Formula & Symmetry & Method & Density [g/cm3] & Average nearest-neighbour interatomic distance [Å] & Lattice parameter along the a axis [Å] & Cell length c [Å] & Average distance from the Ni site to its 8 nearest neighbors [Å] \\
\hline
NiRhPt4Al6 & I4/mmm & r2SCAN & 10.92 & 2.547 & 4.038 & 20.58 & 2.553 \\